{"compound": "β-trisilicon tetranitride", "system": "Pd dopant on a Si site, charge 0, spin 1, about C1 symmetry, nucleus: N with 2 Si at 1.68 to 1.69 Å and 1 Pd at 2.05 Å, 2.05 Å from the atom with the most spin", "method": "HSE", "remark": "the ground state is unsure", "principal ¹⁴N hyperfine value (smallest in size) [MHz]": 13.7, "principal ¹⁴N hyperfine value (middle in size) [MHz]": 16.0, "principal ¹⁴N hyperfine value (largest in size) [MHz]": 35.3, "core-polarization part of the isotropic ¹⁴N hyperfine coupling [MHz]": -7.50}
{"compound": "an extra Pd atom in amorphous Ir45Ta55", "system": "relaxed from the largest voids, mean over sites", "method": "r²SCAN", "remark": "a learned potential made the glass", "Bader charge of Pd (at the easiest hop's saddle) [e]": -0.80, "Bader volume of Pd (at the easiest hop's saddle) [Å³]": 17.0, "magnetic moment of Pd (at the easiest hop's saddle) [μB]": 0, "distance from Pd to its nearest atom (at the easiest hop's saddle) [Å]": 2.50}
{"compound": "an O vacancy near the interface of HfO2/SiO2 on Si(001)", "system": "0.1 Å into the amorphous HfO2 from interface 3, the second interface of SiO2 with HfO2, at a site bonded to 2 Hf + 1 Si", "method": "HSE", "remark": "one site in one model; one charge is only metastable; this method missed its lab check", "transition level above valence band of Si (+1/0) [eV]": -0.97, "transition level below conduction band of Si (+1/0) [eV]": 2.10, "transition level above valence band of amorphous HfO2 (+1/0) [eV]": 2.24, "transition level below conduction band of amorphous HfO2 (+1/0) [eV]": 3.31, "transition level above valence band of amorphous SiO2 (+1/0) [eV]": 2.88, "transition level below conduction band of amorphous SiO2 (+1/0) [eV]": 4.59}
{"compound": "Hf0.25Zr0.75O2 (Pca2₁) doped with Si at 6.25% of the cation sublattice", "system": "0 GPa, one Zr23Hf7Si2O64 quasirandom supercell, spatially uniform +P to −P switching, tetragonal pathway", "method": "LDA", "remark": "the same calculation in r2SCAN+rVV10 missed its lab check; a more distorted form of the stress-free polar phase is lower; real films switch at far lower fields", "intrinsic coercive field from the path's steepest slope (forward) [MV/cm]": 13.2, "intrinsic coercive field from the path's steepest slope (backward) [MV/cm]": 11.1}
{"compound": "step Ir(acac)3* → Ir(acac)2* + acac* on the (211) face of iridium precovered by 1.1 acetylacetonate adsorbates per nm²", "system": "1.82 nm² cell, acac: acetylacetonate", "method": "rev-vdW-DF2", "remark": "this method missed its lab check on clean surfaces' barriers; DFT didn't follow the whole path", "activation barrier from the adsorbed reactant [eV]": 1.23}
{"compound": "HfZrO4 (hafnium zirconate)", "space_group": "Pc, #7", "system": "S dopant on an O site, O site, CN = 2 Hf + 1 Zr, ⟨d⟩ = 2.11 Å, M = 1 μB (q = +1) and 0 μB (q = 0)", "method": "DD-r2SCAN + one-dimensional multiphonon theory with HSE06 coupling", "remark": "one charge is never the lowest (negative U); the host also self-traps holes; from an extrapolated curve; such values missed their lab check badly, and real capture can be far faster", "direct multiphonon capture cross-section at 300 K (hole capture at charge 0) [cm²]": 7.2e-18}
{"compound": "(-111) face of monoclinic-phase HfO2 hydroxylated to 2.3 terminal and 2.3 bridging OH nm⁻² with 2.3 coadsorbed H2O nm⁻²", "system": "surface Hf atom (bonded to 6 O, and to O of the adsorbate; 1.9 Å below the adsorbate-free surface's top heavy atom) beside intact adsorbed RuO4, at a coverage of 0.76/nm²", "method": "r2SCAN on r2SCAN+rVV10 geometries", "remark": "a bond of the surface opens", "Bader charge of Hf (ground state) [e]": 2.67, "Bader charge of Hf (with the core hole, counting its charge) [e]": 2.83}
{"compound": "bare Rh(111)", "system": "loss peak (mostly the C-H stretch of CH3 bonded to N; the lower in wavenumber of 2 such) in the infrared difference spectrum (after less before, reacting groups only, field normal to the surface, 20 cm-1 line width) of the step NMe2* + H* → HNMe2 (earlier: HNMe2 dissociates at a bond to H), 1.0 nm² cell", "method": "r2SCAN+rVV10", "remark": "such values missed their lab check in r2SCAN+rVV10; the product may have lower forms", "harmonic wavenumber [cm-1]": 2831}
{"compound": "Si(110) covered with hydrogen except at the reacting site", "system": "band of the symmetric Ga-Cl stretch of Cl bonded to Ga (mixed with the Si-Ga stretch of Ga bonded to two Cl and Si; motion of the slab's own bonds; one mode per cell) at the reacting site after the step GaCl3(g) → GaCl2* + Cl* (at two bonded surface atoms (bare Si and bare Si)), simulation cell of 1.3 nm²", "method": "r2SCAN+rVV10", "remark": "not checked against measurements; the product may have lower forms; less sure, as it couples to atoms that were held", "infrared intensity (per cell, field normal to the surface) [km/mol]": 13}
{"compound": "TiSi (titanium monosilicide)", "space_group": "Pnma, #62", "system": "Cr diffusing by the vacancy mechanism, substituting for Ti, with an Ti vacancy partner, cell setting b < c < a", "method": "PBEsol on r2SCAN geometries", "remark": "the same calculation in r2SCAN missed its lab check", "activation energy of diffusion at a fixed vacancy concentration [eV]": 2.94}
{"compound": "SiO2 film on (11-20)-oriented 4H-SiC", "system": "C atom (bonded to 1 C at 1.56 Å and 3 Si at 1.92 to 1.95 Å; 1.7 Å from the defect's centre; 5.5 Å into the 4H-SiC from the interface) at a Si vacancy (charge +1; spin moment 1 μB; 6.8 Å into the 4H-SiC from the interface) in a stack", "method": "HSE", "remark": "one small model of the interface; atoms move off their sites", "intrinsic-atomic-orbital (IAO) charge of C (ground state) [e]": -0.75}
{"compound": "rutile tin(IV) oxide", "system": "Zn dopant on a Sn site, charge 0, spin 1, about C2v symmetry, nucleus: Sn with 6 O at 2.05 to 2.08 Å, 4.8 Å from the atom with the most spin, mean of 4 alike", "method": "HSE", "remark": "a lower, rearranged state exists", "net spin on the atom (in its Voronoi cell) [electrons]": 0.000}